Relaxed structures from a DFT study of the W vacancy on Si-terminated C11b WSi2(112)

They can include metastable forms and reference structures, such as a clean host or a free molecule. Learned potentials proposed many of the starting structures, and made any amorphous part.

A slab (Si50W19), relaxed in r2SCAN with the first 30 atoms held:
69
Lattice="4.5145 -9.0832 0 9.029 4.5416 0 0 0 24" pbc="T T F"
Si 7.861 -6.812 6.5
Si 3.346 -2.271 6.5
Si 7.861 -2.271 6.5
Si 12.375 -2.271 6.5
Si 7.861 2.271 6.5
Si 6.716 -4.542 7.166
Si 11.231 -4.542 7.166
Si 2.202 0 7.166
Si 6.716 0 7.166
Si 11.231 0 7.166
W 5.602 -6.812 7.814
W 5.602 -2.271 7.814
W 10.117 -2.271 7.814
W 5.602 2.271 7.814
W 10.117 2.271 7.814
Si 4.489 -4.542 8.463
Si 9.003 -4.542 8.463
Si 13.518 -4.542 8.463
Si 4.489 0 8.463
Si 9.003 0 8.463
Si 7.859 -6.812 9.129
Si 3.344 -2.271 9.129
Si 7.859 -2.271 9.129
Si 12.373 -2.271 9.129
Si 7.859 2.271 9.129
W 6.745 -4.542 9.777
W 11.259 -4.542 9.777
W 2.23 0 9.777
W 6.745 0 9.777
W 11.259 0 9.777
Si 5.598 -6.812 10.416
Si 5.606 -2.277 10.416
Si 10.118 -2.274 10.427
Si 5.604 2.279 10.388
Si 10.126 2.274 10.427
Si 4.504 -4.552 11.109
Si 13.497 -4.543 11.103
Si 4.475 -0.016 11.09
Si 8.995 0.015 11.103
Si 9.012 -4.53 11.164
W 3.349 -2.285 11.728
W 7.857 -2.252 11.741
W 12.382 -2.267 11.731
W 7.861 2.278 11.716
W 7.875 -6.829 11.759
Si 2.195 -0.027 12.339
Si 6.718 0.038 12.324
Si 11.232 0.01 12.331
Si 6.806 -4.543 12.352
Si 11.262 -4.524 12.459
Si 5.606 2.309 12.991
Si 5.582 -6.814 13.146
Si 1.14 -2.289 13.247
Si 5.603 -2.286 13.158
Si 10.121 -2.27 13.236
W 4.457 -4.547 13.64
W 4.447 -0.021 13.633
W 8.938 0.046 13.649
W 9.01 4.532 13.638
Si 7.993 -2.461 14.325
Si 3.367 -2.293 14.318
Si 7.871 2.349 14.341
Si 7.985 -6.694 14.376
Si 12.349 -2.411 14.366
Si 6.709 -4.569 14.758
Si 6.692 -0.197 14.754
Si 11.179 -0.214 14.758
Si 2.16 0.06 14.783
Si 5.616 1.968 15.404

A slab (Si50W19), relaxed in r2SCAN with the first 30 atoms held:
69
Lattice="4.5145 -9.0832 0 9.029 4.5416 0 0 0 24" pbc="T T F"
Si 7.861 -6.812 6.5
Si 3.346 -2.271 6.5
Si 7.861 -2.271 6.5
Si 12.375 -2.271 6.5
Si 7.861 2.271 6.5
Si 6.716 -4.542 7.166
Si 11.231 -4.542 7.166
Si 2.202 0 7.166
Si 6.716 0 7.166
Si 11.231 0 7.166
W 5.602 -6.812 7.814
W 5.602 -2.271 7.814
W 10.117 -2.271 7.814
W 5.602 2.271 7.814
W 10.117 2.271 7.814
Si 4.489 -4.542 8.463
Si 9.003 -4.542 8.463
Si 13.518 -4.542 8.463
Si 4.489 0 8.463
Si 9.003 0 8.463
Si 7.859 -6.812 9.129
Si 3.344 -2.271 9.129
Si 7.859 -2.271 9.129
Si 12.373 -2.271 9.129
Si 7.859 2.271 9.129
W 6.745 -4.542 9.777
W 11.259 -4.542 9.777
W 2.23 0 9.777
W 6.745 0 9.777
W 11.259 0 9.777
Si 5.6 -6.821 10.411
Si 5.609 -2.259 10.426
Si 10.117 -2.265 10.419
Si 5.606 2.264 10.384
Si 10.123 2.27 10.414
Si 4.476 -4.549 11.099
Si 8.992 -4.519 11.088
Si 8.981 0.004 11.101
Si 9.021 4.531 11.114
Si 4.494 -0.002 11.153
W 3.353 -2.28 11.727
W 7.861 -2.261 11.715
W 7.871 2.277 11.723
W 7.878 -6.807 11.761
W 12.371 -2.281 11.759
Si 11.238 -4.562 12.327
Si 6.711 -4.488 12.338
Si 11.219 -0.022 12.334
Si 2.302 0.001 12.367
Si 6.751 -0.009 12.47
Si 5.608 2.271 12.996
Si 5.603 -6.825 13.135
Si 10.148 2.287 13.132
Si 5.611 -2.259 13.204
Si 10.13 -2.266 13.23
W 4.437 -4.56 13.645
W 8.94 -4.518 13.623
W 9.011 0.01 13.64
W 8.981 4.517 13.656
Si 3.398 -6.774 14.344
Si 7.845 -2.155 14.33
Si 3.452 -2.118 14.303
Si 7.876 2.198 14.35
Si 7.96 -6.976 14.395
Si 6.668 -4.796 14.748
Si 2.155 -4.308 14.767
Si 11.183 -4.322 14.771
Si 2.159 -0.06 14.825
Si 5.604 2.609 15.415

A slab (Si50W19), relaxed in r2SCAN with the first 30 atoms held:
69
Lattice="4.5145 -9.0832 0 9.029 4.5416 0 0 0 24" pbc="T T F"
Si 7.861 -6.812 6.5
Si 3.346 -2.271 6.5
Si 7.861 -2.271 6.5
Si 12.375 -2.271 6.5
Si 7.861 2.271 6.5
Si 6.716 -4.542 7.166
Si 11.231 -4.542 7.166
Si 2.202 0 7.166
Si 6.716 0 7.166
Si 11.231 0 7.166
W 5.602 -6.812 7.814
W 5.602 -2.271 7.814
W 10.117 -2.271 7.814
W 5.602 2.271 7.814
W 10.117 2.271 7.814
Si 4.489 -4.542 8.463
Si 9.003 -4.542 8.463
Si 13.518 -4.542 8.463
Si 4.489 0 8.463
Si 9.003 0 8.463
Si 7.859 -6.812 9.129
Si 3.344 -2.271 9.129
Si 7.859 -2.271 9.129
Si 12.373 -2.271 9.129
Si 7.859 2.271 9.129
W 6.745 -4.542 9.777
W 11.259 -4.542 9.777
W 2.23 0 9.777
W 6.745 0 9.777
W 11.259 0 9.777
Si 5.603 -6.819 10.411
Si 5.605 -2.267 10.414
Si 10.127 -2.272 10.427
Si 5.606 2.281 10.383
Si 10.122 2.28 10.413
Si 4.485 -4.551 11.1
Si 9.008 -4.529 11.103
Si 13.52 -4.549 11.105
Si 4.463 -0.002 11.116
Si 8.997 -0.004 11.094
W 3.354 -2.276 11.739
W 12.383 -2.27 11.74
W 7.859 -2.248 11.724
W 7.863 2.249 11.719
W 7.877 -6.827 11.759
Si 11.227 0 12.348
Si 6.729 -4.478 12.356
Si 2.258 0 12.359
Si 6.746 0.01 12.357
Si 11.265 -4.55 12.475
Si 5.615 2.31 12.985
Si 5.587 -6.855 13.101
Si 5.595 -2.268 13.14
Si 10.186 -2.335 13.236
Si 10.123 2.242 13.156
W 4.439 -4.558 13.642
W 8.922 -4.559 13.629
W 0.013 -0.025 13.629
W 8.946 0.02 13.636
Si 3.326 -2.34 14.319
Si 8.002 -2.32 14.32
Si 8.027 -7.152 14.409
Si 12.447 -2.405 14.386
Si 7.878 2.31 14.387
Si 6.633 -5.069 14.711
Si 6.499 -0.394 14.751
Si 11.134 -0.347 14.778
Si 2.16 -0.249 14.833
Si 10.097 -6.266 15.311

A slab (Si50W19), relaxed in r2SCAN with the first 30 atoms held:
69
Lattice="4.5145 -9.0832 0 9.029 4.5416 0 0 0 24" pbc="T T F"
Si 7.861 -6.812 6.5
Si 3.346 -2.271 6.5
Si 7.861 -2.271 6.5
Si 12.375 -2.271 6.5
Si 7.861 2.271 6.5
Si 6.716 -4.542 7.166
Si 11.231 -4.542 7.166
Si 2.202 0 7.166
Si 6.716 0 7.166
Si 11.231 0 7.166
W 5.602 -6.812 7.814
W 5.602 -2.271 7.814
W 10.117 -2.271 7.814
W 5.602 2.271 7.814
W 10.117 2.271 7.814
Si 4.489 -4.542 8.463
Si 9.003 -4.542 8.463
Si 13.518 -4.542 8.463
Si 4.489 0 8.463
Si 9.003 0 8.463
Si 7.859 -6.812 9.129
Si 3.344 -2.271 9.129
Si 7.859 -2.271 9.129
Si 12.373 -2.271 9.129
Si 7.859 2.271 9.129
W 6.745 -4.542 9.777
W 11.259 -4.542 9.777
W 2.23 0 9.777
W 6.745 0 9.777
W 11.259 0 9.777
Si 5.604 -6.811 10.416
Si 5.614 -2.268 10.418
Si 10.125 -2.275 10.418
Si 5.604 2.279 10.417
Si 10.117 2.273 10.412
Si 4.484 -4.534 11.105
Si 9.018 -4.544 11.115
Si 13.49 -4.537 11.116
Si 4.484 -0.005 11.083
Si 8.996 -0.005 11.099
W 7.861 -6.825 11.743
W 3.35 -2.265 11.72
W 7.867 -2.272 11.745
W 12.388 -2.26 11.734
W 7.868 2.257 11.719
Si 6.732 -4.543 12.342
Si 2.245 -0.005 12.348
Si 6.716 0.001 12.345
Si 11.232 0.053 12.341
Si 11.327 -4.54 12.371
Si 10.139 -2.287 13.147
Si 10.108 2.303 13.132
Si 5.596 -6.798 13.2
Si 5.661 -2.292 13.219
Si 5.614 2.259 13.178
W 8.988 -4.531 13.649
W 4.453 -0.008 13.615
W 4.433 -4.528 13.66
W 8.955 0.014 13.654
Si 3.433 -2.262 14.303
Si 7.908 -2.288 14.346
Si 7.843 2.284 14.311
Si 7.871 -6.895 14.351
Si 12.478 -2.484 14.352
Si 11.157 -0.41 14.735
Si 1.917 -0.28 14.732
Si 6.682 -4.736 14.787
Si 11.252 -4.647 14.805
Si 6.636 -0.143 14.807

A slab (Si50W19), relaxed in r2SCAN with the first 30 atoms held:
69
Lattice="4.5145 -9.0832 0 9.029 4.5416 0 0 0 24" pbc="T T F"
Si 7.861 -6.812 6.5
Si 3.346 -2.271 6.5
Si 7.861 -2.271 6.5
Si 12.375 -2.271 6.5
Si 7.861 2.271 6.5
Si 6.716 -4.542 7.166
Si 11.231 -4.542 7.166
Si 2.202 0 7.166
Si 6.716 0 7.166
Si 11.231 0 7.166
W 5.602 -6.812 7.814
W 5.602 -2.271 7.814
W 10.117 -2.271 7.814
W 5.602 2.271 7.814
W 10.117 2.271 7.814
Si 4.489 -4.542 8.463
Si 9.003 -4.542 8.463
Si 13.518 -4.542 8.463
Si 4.489 0 8.463
Si 9.003 0 8.463
Si 7.859 -6.812 9.129
Si 3.344 -2.271 9.129
Si 7.859 -2.271 9.129
Si 12.373 -2.271 9.129
Si 7.859 2.271 9.129
W 6.745 -4.542 9.777
W 11.259 -4.542 9.777
W 2.23 0 9.777
W 6.745 0 9.777
W 11.259 0 9.777
Si 5.588 -6.822 10.383
Si 5.616 -2.287 10.412
Si 10.128 -2.268 10.423
Si 5.608 2.287 10.356
Si 10.12 2.267 10.437
Si 4.479 0.003 10.996
Si 4.487 -4.551 11.081
Si 13.474 -4.559 11.136
Si 9.011 -4.518 11.081
Si 9.001 -0.01 11.121
W 7.864 -6.778 11.66
W 7.858 -2.271 11.743
W 12.399 -2.298 11.726
W 3.368 -2.264 11.752
W 7.819 2.265 11.802
Si 6.754 -4.581 12.359
Si 11.27 -4.533 12.379
Si 6.777 -0.087 12.442
Si 2.325 -0.041 12.373
Si 11.23 0.055 12.362
Si 5.52 2.397 12.923
Si 5.636 -6.723 13.079
Si 5.699 -2.463 13.147
Si 10.179 -2.417 13.2
Si 10.081 2.396 13.283
W 4.444 -4.596 13.609
W 8.902 -4.573 13.631
Si 4.584 -0.491 13.591
W 9.028 -0.046 13.67
W 3.337 1.522 14.159
Si 3.606 -7.083 14.333
Si 3.38 -2.455 14.399
Si 7.99 -2.251 14.398
Si 7.468 1.697 14.354
Si 1.175 0.293 14.557
Si 11.209 -0.56 14.743
Si 6.629 -4.186 14.885
Si 10.027 -6.25 15.25
Si 7.813 -5.879 15.977

A slab (Si50W19), relaxed in r2SCAN with the first 30 atoms held:
69
Lattice="4.5145 -9.0832 0 9.029 4.5416 0 0 0 24" pbc="T T F"
Si 7.861 -6.812 6.5
Si 3.346 -2.271 6.5
Si 7.861 -2.271 6.5
Si 12.375 -2.271 6.5
Si 7.861 2.271 6.5
Si 6.716 -4.542 7.166
Si 11.231 -4.542 7.166
Si 2.202 0 7.166
Si 6.716 0 7.166
Si 11.231 0 7.166
W 5.602 -6.812 7.814
W 5.602 -2.271 7.814
W 10.117 -2.271 7.814
W 5.602 2.271 7.814
W 10.117 2.271 7.814
Si 4.489 -4.542 8.463
Si 9.003 -4.542 8.463
Si 13.518 -4.542 8.463
Si 4.489 0 8.463
Si 9.003 0 8.463
Si 7.859 -6.812 9.129
Si 3.344 -2.271 9.129
Si 7.859 -2.271 9.129
Si 12.373 -2.271 9.129
Si 7.859 2.271 9.129
W 6.745 -4.542 9.777
W 11.259 -4.542 9.777
W 2.23 0 9.777
W 6.745 0 9.777
W 11.259 0 9.777
Si 5.608 -6.806 10.398
Si 5.616 -2.274 10.427
Si 10.121 -2.28 10.416
Si 5.604 2.282 10.411
Si 10.116 2.273 10.41
Si 4.486 -4.526 11.099
Si 9.005 -4.547 11.11
Si 13.484 -4.541 11.113
Si 4.49 0 11.092
Si 9.002 -0.009 11.103
W 7.867 -6.829 11.727
W 3.341 -2.258 11.735
W 7.871 -2.263 11.748
W 7.866 2.259 11.726
W 12.395 -2.291 11.762
Si 2.254 0.023 12.288
Si 11.292 -4.547 12.36
Si 6.715 0.006 12.351
Si 11.238 0.044 12.36
Si 6.742 -4.557 12.496
Si 5.619 -6.744 13.075
Si 10.106 -2.308 13.12
Si 5.61 2.245 13.147
Si 10.095 2.299 13.132
Si 5.68 -2.327 13.23
W 9.03 -4.559 13.636
W 4.372 -4.52 13.601
W 4.434 0.02 13.634
W 8.957 -0.005 13.657
Si 3.493 -2.261 14.309
Si 7.815 2.22 14.307
Si 7.924 -6.763 14.41
Si 12.52 -2.528 14.394
Si 7.923 -2.397 14.393
Si 1.896 -0.321 14.575
Si 11.186 -4.73 14.831
Si 11.147 -0.46 14.752
Si 6.613 -0.366 14.784
Si 5.686 -7.269 15.48

A slab (Si50W19), relaxed in r2SCAN with the first 30 atoms held:
69
Lattice="4.5145 -9.0832 0 9.029 4.5416 0 0 0 24" pbc="T T F"
Si 7.861 -6.812 6.5
Si 3.346 -2.271 6.5
Si 7.861 -2.271 6.5
Si 12.375 -2.271 6.5
Si 7.861 2.271 6.5
Si 6.716 -4.542 7.166
Si 11.231 -4.542 7.166
Si 2.202 0 7.166
Si 6.716 0 7.166
Si 11.231 0 7.166
W 5.602 -6.812 7.814
W 5.602 -2.271 7.814
W 10.117 -2.271 7.814
W 5.602 2.271 7.814
W 10.117 2.271 7.814
Si 4.489 -4.542 8.463
Si 9.003 -4.542 8.463
Si 13.518 -4.542 8.463
Si 4.489 0 8.463
Si 9.003 0 8.463
Si 7.859 -6.812 9.129
Si 3.344 -2.271 9.129
Si 7.859 -2.271 9.129
Si 12.373 -2.271 9.129
Si 7.859 2.271 9.129
W 6.745 -4.542 9.777
W 11.259 -4.542 9.777
W 2.23 0 9.777
W 6.745 0 9.777
W 11.259 0 9.777
Si 5.62 -6.797 10.416
Si 5.588 -2.258 10.394
Si 10.131 -2.27 10.403
Si 5.606 2.265 10.424
Si 10.117 2.274 10.432
Si 13.517 -4.54 10.991
Si 4.491 -4.515 11.094
Si 9.009 -4.55 11.119
Si 4.488 0.009 11.098
Si 8.963 0.005 11.072
W 3.325 -2.253 11.742
W 7.868 -2.287 11.71
W 7.854 2.249 11.711
W 7.867 -6.786 11.764
W 12.403 -2.261 11.755
Si 2.249 -4.488 12.289
Si 6.761 -0.092 12.332
Si 6.732 -4.493 12.366
Si 11.231 -4.426 12.391
Si 2.283 -0.001 12.427
Si 5.604 -2.278 13.112
Si 10.098 -2.197 13.083
Si 5.456 2.278 13.212
Si 5.697 -6.638 13.267
Si 4.619 -8.691 13.422
W 4.401 -4.485 13.639
W 4.497 -0.028 13.624
Si 9.996 2.08 13.613
W 8.955 -4.472 13.717
W 7.648 3.095 14.103
Si 7.852 -2.189 14.28
Si 3.282 -6.568 14.421
Si 3.321 -2.207 14.36
Si 7.832 -6.924 14.455
Si 10.621 -0.167 14.522
Si 6.835 0.744 14.616
Si 6.63 -4.734 14.854
Si 11.058 -3.989 15.087
Si 5.907 -1.325 15.508

A slab (Si50W19), relaxed in r2SCAN with the first 30 atoms held:
69
Lattice="4.5145 -9.0832 0 9.029 4.5416 0 0 0 24" pbc="T T F"
Si 7.861 -6.812 6.5
Si 3.346 -2.271 6.5
Si 7.861 -2.271 6.5
Si 12.375 -2.271 6.5
Si 7.861 2.271 6.5
Si 6.716 -4.542 7.166
Si 11.231 -4.542 7.166
Si 2.202 0 7.166
Si 6.716 0 7.166
Si 11.231 0 7.166
W 5.602 -6.812 7.814
W 5.602 -2.271 7.814
W 10.117 -2.271 7.814
W 5.602 2.271 7.814
W 10.117 2.271 7.814
Si 4.489 -4.542 8.463
Si 9.003 -4.542 8.463
Si 13.518 -4.542 8.463
Si 4.489 0 8.463
Si 9.003 0 8.463
Si 7.859 -6.812 9.129
Si 3.344 -2.271 9.129
Si 7.859 -2.271 9.129
Si 12.373 -2.271 9.129
Si 7.859 2.271 9.129
W 6.745 -4.542 9.777
W 11.259 -4.542 9.777
W 2.23 0 9.777
W 6.745 0 9.777
W 11.259 0 9.777
Si 5.593 -6.789 10.404
Si 5.622 -2.282 10.434
Si 10.12 -2.269 10.429
Si 5.605 2.28 10.389
Si 10.13 2.26 10.431
Si 4.487 0.014 11.005
Si 4.474 -4.531 11.141
Si 8.995 -4.534 11.096
Si 13.402 -4.547 11.082
Si 9.017 -0.013 11.123
W 7.854 -2.269 11.744
W 12.382 -2.286 11.747
W 7.882 -6.834 11.774
W 3.36 -2.229 11.811
W 7.859 2.274 11.752
Si 2.064 0.044 12.068
Si 6.734 -4.599 12.369
Si 11.246 -4.531 12.36
Si 11.225 0.05 12.404
Si 6.857 0.002 12.454
Si 5.65 2.403 13.043
Si 5.593 -6.903 13.138
Si 10.154 -2.352 13.229
Si 10.085 2.333 13.181
Si 5.765 -2.464 13.305
Si 4.697 -0.344 13.429
W 8.926 -4.561 13.645
W 4.455 -4.618 13.701
W 9.031 0.038 13.697
Si 12.441 -2.582 14.343
W 2.404 -0.099 14.274
Si 7.952 -2.222 14.397
Si 3.507 -2.368 14.502
Si 7.822 2.182 14.513
Si 8.108 -6.961 14.695
Si 6.697 -4.752 14.818
Si 11.174 -0.528 14.81
Si 9.068 4.306 14.948
Si 10.184 -6.055 15.362

A slab (Si50W19), relaxed in r2SCAN with the first 30 atoms held:
69
Lattice="4.5145 -9.0832 0 9.029 4.5416 0 0 0 24" pbc="T T F"
Si 7.861 -6.812 6.5
Si 3.346 -2.271 6.5
Si 7.861 -2.271 6.5
Si 12.375 -2.271 6.5
Si 7.861 2.271 6.5
Si 6.716 -4.542 7.166
Si 11.231 -4.542 7.166
Si 2.202 0 7.166
Si 6.716 0 7.166
Si 11.231 0 7.166
W 5.602 -6.812 7.814
W 5.602 -2.271 7.814
W 10.117 -2.271 7.814
W 5.602 2.271 7.814
W 10.117 2.271 7.814
Si 4.489 -4.542 8.463
Si 9.003 -4.542 8.463
Si 13.518 -4.542 8.463
Si 4.489 0 8.463
Si 9.003 0 8.463
Si 7.859 -6.812 9.129
Si 3.344 -2.271 9.129
Si 7.859 -2.271 9.129
Si 12.373 -2.271 9.129
Si 7.859 2.271 9.129
W 6.745 -4.542 9.777
W 11.259 -4.542 9.777
W 2.23 0 9.777
W 6.745 0 9.777
W 11.259 0 9.777
Si 5.609 -6.823 10.429
Si 5.606 -2.271 10.415
Si 10.129 -2.273 10.428
Si 5.607 2.277 10.413
Si 10.117 2.284 10.435
Si 4.486 -4.537 11.099
Si 8.999 -4.538 11.055
Si 4.467 -0.004 11.073
Si 8.989 -0.013 11.106
Si 13.51 -4.531 11.175
W 3.347 -2.269 11.696
W 7.859 -2.279 11.73
W 12.388 -2.28 11.749
W 7.88 -6.801 11.76
W 7.855 2.281 11.773
Si 6.722 -0.016 12.336
Si 11.222 0.065 12.335
Si 6.71 -4.576 12.398
Si 11.276 -4.534 12.377
Si 2.208 -0.031 12.47
Si 5.613 -2.308 13.132
Si 5.566 2.227 13.076
Si 5.554 -6.756 13.179
Si 10.161 -2.347 13.153
Si 10.146 2.269 13.193
W 8.955 -4.553 13.59
W 4.43 -4.495 13.63
W 4.503 -0.073 13.584
W 8.953 -0.037 13.659
Si 7.935 -2.299 14.31
Si 3.356 -2.207 14.317
Si 7.838 2.17 14.308
Si 7.588 -7.317 14.366
Si 12.53 -2.527 14.436
Si 11.219 -0.452 14.707
Si 6.636 -0.241 14.782
Si 6.692 -4.285 14.911
Si 10.497 -5.579 15.177
Si 8.229 -5.734 16.016

A slab (Si50W19), relaxed in r2SCAN with the first 30 atoms held:
69
Lattice="4.5145 -9.0832 0 9.029 4.5416 0 0 0 24" pbc="T T F"
Si 7.861 -6.812 6.5
Si 3.346 -2.271 6.5
Si 7.861 -2.271 6.5
Si 12.375 -2.271 6.5
Si 7.861 2.271 6.5
Si 6.716 -4.542 7.166
Si 11.231 -4.542 7.166
Si 2.202 0 7.166
Si 6.716 0 7.166
Si 11.231 0 7.166
W 5.602 -6.812 7.814
W 5.602 -2.271 7.814
W 10.117 -2.271 7.814
W 5.602 2.271 7.814
W 10.117 2.271 7.814
Si 4.489 -4.542 8.463
Si 9.003 -4.542 8.463
Si 13.518 -4.542 8.463
Si 4.489 0 8.463
Si 9.003 0 8.463
Si 7.859 -6.812 9.129
Si 3.344 -2.271 9.129
Si 7.859 -2.271 9.129
Si 12.373 -2.271 9.129
Si 7.859 2.271 9.129
W 6.745 -4.542 9.777
W 11.259 -4.542 9.777
W 2.23 0 9.777
W 6.745 0 9.777
W 11.259 0 9.777
Si 5.606 -6.807 10.381
Si 5.614 -2.274 10.423
Si 10.117 -2.275 10.415
Si 5.608 2.278 10.422
Si 10.118 2.276 10.425
Si 9.022 -4.551 11.12
Si 4.486 -4.529 11.101
Si 13.487 -4.541 11.123
Si 4.496 -0.014 11.072
Si 8.997 0.006 11.105
W 7.881 -6.833 11.69
W 3.334 -2.27 11.723
W 7.865 -2.268 11.746
W 12.395 -2.281 11.776
W 7.856 2.281 11.753
Si 6.739 -4.551 12.345
Si 2.292 0.035 12.315
Si 11.298 -4.548 12.383
Si 6.719 0.005 12.356
Si 11.229 0.058 12.351
Si 5.607 -6.876 13.032
Si 10.093 -2.301 13.132
Si 5.515 2.253 13.189
Si 10.11 2.336 13.172
Si 5.687 -2.293 13.254
W 4.441 -4.541 13.623
W 4.47 -0.065 13.597
W 8.974 0.024 13.647
W 8.974 -4.501 13.662
Si 3.488 -2.319 14.302
Si 7.762 2.236 14.323
Si 12.45 -2.547 14.417
Si 7.933 -2.278 14.385
Si 2.027 -0.304 14.629
Si 6.689 -5.204 14.718
Si 11.18 -0.411 14.727
Si 6.627 -0.18 14.798
Si 11.127 -4.695 14.855
Si 5.611 -7.227 15.423

A slab (Si50W19), relaxed in r2SCAN with the first 30 atoms held:
69
Lattice="4.5145 -9.0832 0 9.029 4.5416 0 0 0 24" pbc="T T F"
Si 7.861 -6.812 6.5
Si 3.346 -2.271 6.5
Si 7.861 -2.271 6.5
Si 12.375 -2.271 6.5
Si 7.861 2.271 6.5
Si 6.716 -4.542 7.166
Si 11.231 -4.542 7.166
Si 2.202 0 7.166
Si 6.716 0 7.166
Si 11.231 0 7.166
W 5.602 -6.812 7.814
W 5.602 -2.271 7.814
W 10.117 -2.271 7.814
W 5.602 2.271 7.814
W 10.117 2.271 7.814
Si 4.489 -4.542 8.463
Si 9.003 -4.542 8.463
Si 13.518 -4.542 8.463
Si 4.489 0 8.463
Si 9.003 0 8.463
Si 7.859 -6.812 9.129
Si 3.344 -2.271 9.129
Si 7.859 -2.271 9.129
Si 12.373 -2.271 9.129
Si 7.859 2.271 9.129
W 6.745 -4.542 9.777
W 11.259 -4.542 9.777
W 2.23 0 9.777
W 6.745 0 9.777
W 11.259 0 9.777
Si 5.605 -6.801 10.425
Si 5.595 -2.27 10.41
Si 10.133 -2.264 10.404
Si 5.594 2.261 10.363
Si 10.12 2.272 10.425
Si 13.517 -4.537 11.007
Si 9.017 -4.556 11.113
Si 4.474 -4.501 11.096
Si 4.473 -0.011 11.087
Si 8.989 0.002 11.114
W 7.863 -6.81 11.749
W 7.878 -2.295 11.71
W 7.842 2.245 11.696
W 3.308 -2.248 11.753
W 12.369 -2.227 11.774
Si 6.72 -0.087 12.278
Si 6.744 -4.545 12.355
Si 11.248 -4.42 12.386
Si 11.236 0.076 12.408
Si 2.288 -0.008 12.451
Si 5.553 2.235 12.944
Si 10.04 -2.26 13.079
Si 5.659 -2.25 13.185
Si 4.609 -8.722 13.427
Si 5.652 -6.65 13.399
Si 10.024 2.117 13.353
W 4.445 -4.47 13.628
W 4.555 0.028 13.634
W 9.031 -4.559 13.716
W 7.603 3.053 14.15
Si 7.916 -2.057 14.318
Si 7.82 -6.874 14.375
Si 3.473 -2.131 14.369
Si 11.993 -1.788 14.435
Si 7.148 0.417 14.523
Si 6.664 -4.169 14.799
Si 2.064 -4.119 14.928
Si 11.081 -3.944 15.121
Si 5.543 1.981 15.403

A slab (Si90W36), relaxed in r2SCAN with the first 54 atoms held:
126
Lattice="-4.5145 13.6248 0 -13.5435 0 0 0 0 24" pbc="T T F"
Si -10.197 2.271 6.5
Si -5.683 2.271 6.5
Si -1.168 2.271 6.5
Si -14.712 6.812 6.5
Si -10.197 6.812 6.5
Si -5.683 6.812 6.5
Si -14.712 11.354 6.5
Si -10.197 11.354 6.5
Si -5.683 11.354 6.5
Si -11.342 0 7.166
Si -6.827 0 7.166
Si -2.313 0 7.166
Si -11.342 4.542 7.166
Si -6.827 4.542 7.166
Si -2.313 4.542 7.166
Si -15.856 9.083 7.166
Si -11.342 9.083 7.166
Si -6.827 9.083 7.166
W -12.456 2.271 7.814
W -7.941 2.271 7.814
W -3.427 2.271 7.814
W -12.456 6.812 7.814
W -7.941 6.812 7.814
W -3.427 6.812 7.814
W -16.97 11.354 7.814
W -12.456 11.354 7.814
W -7.941 11.354 7.814
Si -9.055 0 8.463
Si -4.54 0 8.463
Si -0.026 0 8.463
Si -13.569 4.542 8.463
Si -9.055 4.542 8.463
Si -4.54 4.542 8.463
Si -13.569 9.083 8.463
Si -9.055 9.083 8.463
Si -4.54 9.083 8.463
Si -10.2 2.271 9.129
Si -5.685 2.271 9.129
Si -1.17 2.271 9.129
Si -14.714 6.812 9.129
Si -10.2 6.812 9.129
Si -5.685 6.812 9.129
Si -14.714 11.354 9.129
Si -10.2 11.354 9.129
Si -5.685 11.354 9.129
W -11.313 0 9.777
W -6.799 0 9.777
W -2.284 0 9.777
W -11.313 4.542 9.777
W -6.799 4.542 9.777
W -2.284 4.542 9.777
W -15.828 9.083 9.777
W -11.313 9.083 9.777
W -6.799 9.083 9.777
Si -12.445 2.274 10.43
Si -7.931 2.274 10.43
Si -3.416 2.274 10.43
Si -12.445 6.816 10.43
Si -7.931 6.816 10.43
Si -3.416 6.816 10.43
Si -16.96 11.358 10.43
Si -12.445 11.358 10.43
Si -7.931 11.358 10.43
Si -9.065 -0.001 11.098
Si -4.551 -0.001 11.098
Si -0.036 -0.001 11.098
Si -13.58 4.541 11.098
Si -9.066 4.541 11.098
Si -4.551 4.541 11.098
Si -13.58 9.082 11.098
Si -9.066 9.082 11.098
Si -4.551 9.082 11.098
W -10.189 2.27 11.745
W -5.674 2.27 11.745
W -1.16 2.27 11.745
W -14.703 6.811 11.745
W -10.189 6.811 11.745
W -5.674 6.811 11.745
W -14.703 11.353 11.745
W -10.189 11.353 11.745
W -5.674 11.353 11.745
Si -11.335 0.009 12.343
Si -6.821 0.009 12.343
Si -2.306 0.009 12.343
Si -11.335 4.551 12.343
Si -6.821 4.551 12.343
Si -2.306 4.551 12.343
Si -15.85 9.092 12.343
Si -11.335 9.092 12.343
Si -6.821 9.092 12.343
Si -12.415 2.251 13.216
Si -7.9 2.251 13.216
Si -3.386 2.251 13.216
Si -12.415 6.793 13.216
Si -7.9 6.793 13.216
Si -3.386 6.793 13.216
Si -16.929 11.334 13.216
Si -12.415 11.334 13.216
Si -7.9 11.334 13.216
W -9.1 0.003 13.656
W -4.585 0.003 13.656
W -0.071 0.003 13.656
W -13.614 4.544 13.656
W -9.1 4.544 13.656
W -4.585 4.544 13.656
W -13.614 9.086 13.656
W -9.1 9.086 13.656
W -4.585 9.086 13.656
Si -10.146 2.219 14.342
Si -5.631 2.219 14.342
Si -1.117 2.219 14.342
Si -14.66 6.761 14.342
Si -10.146 6.761 14.342
Si -5.631 6.761 14.342
Si -14.66 11.302 14.342
Si -10.146 11.302 14.342
Si -5.631 11.302 14.342
Si -11.431 4.217 14.801
Si -6.916 4.217 14.801
Si -2.402 4.217 14.801
Si -15.945 8.758 14.801
Si -11.431 8.758 14.801
Si -6.916 8.758 14.801
Si -15.945 13.3 14.801
Si -11.431 13.3 14.801
Si -6.916 13.3 14.801
